Simulation summary

| formula | space group | method | result |
|---|---|---|---|
| SrPtSi | P213 | DFT (r2SCAN) | calculated bandgap energy 0.0 eV |
| triclinic C18H10F8 | P-1 | r²SCAN+rVV10 | conduction-band effective mass 26.00 m0 |
| rhombohedral Sc4Pd2CuAl | R-3m | DFT (r2SCAN) | resistivity–mean free path product along the worst axis 16.0 ×10⁻¹⁶ Ω m² |
| Er2CoGe2 | C2/m | DFT (r2SCAN) | number of 5d electrons per erbium atom in filled states 2.2; normalized first moment of the occupied Er 5d projected density of states about EF -2.54 eV; number of 3d electrons per cobalt atom in filled states 7.9; normalized first moment of the occupied Co 3d projected density of states about EF -1.62 eV; number of 4s electrons per germanium atom in filled states 1.3; normalized first moment of the occupied Ge 4s projected density of states about EF -8.96 eV |
| Sr2Pt4SbAs3 | P-4m2 | DFT (r2SCAN) | calculated band gap including spin-orbit coupling 0.00 eV |
| orthorhombic RbPtNpS3 | Cmcm | r²SCAN+rVV10 | Bader partial charge averaged over Rb sites 0.82 e; Bader partial charge averaged over Pt sites -0.12 e; Bader partial charge averaged over Np sites 1.92 e; Bader partial charge averaged over S sites -0.88 e |
| tetragonal Y2Pt3AgGe4 | P-4m2 | DFT (r2SCAN) | free-carrier plasma frequency 5.12 eV; Fermi-surface rms average of vF 6.76 ×10⁵ m/s; figure of merit ρ0λ 13.3 ×10⁻¹⁶ Ω m²; minimum plasma frequency 4.23 eV; maximum plasma frequency 5.50 eV; resistivity–mean free path product along the best axis 11.5 ×10⁻¹⁶ Ω m² |
| tetragonal Ti4N3 | I4/mmm | DFT (r2SCAN) | interband imaginary permittivity ε″ at 3 eV 9.0; interband imaginary permittivity ε″ at 5 eV 8.7 |
| monoclinic ZrNiPt6 | C2/m | DFT (r2SCAN) | volume magnetization μ0M 0.10 T; spin polarization of the density of states at the Fermi level 3 % |
| monoclinic Hg2Mo5O16 | P2/c | DFT (r2SCAN) | splitting of the top two valence bands 0.00 eV |
| Rb2LiNp3O12 | R-3m | DFT (r2SCAN) | number of 4p electrons per rubidium atom in filled states 6.0; mean energy of the filled rubidium 4p states measured from the valence band edge -9.56 eV; number of 6d electrons per neptunium atom in filled states 1.7; mean energy of the filled neptunium 6d states measured from the valence band edge -3.53 eV; number of 5f electrons per neptunium atom in filled states 3.5; mean energy of the filled neptunium 5f states measured from the valence band edge -2.22 eV |
| triclinic C20H20AsF6O4S8 | P-1 | r²SCAN+rVV10 | interband imaginary permittivity ε″ at 0.5 eV 0.02; interband imaginary permittivity ε″ at 0.75 eV 0.58; interband imaginary permittivity ε″ at 1 eV 0.67; interband imaginary permittivity ε″ at 1.25 eV 0.80; interband imaginary permittivity ε″ at 1.5 eV 2.3; interband imaginary permittivity ε″ at 2 eV 0.07 |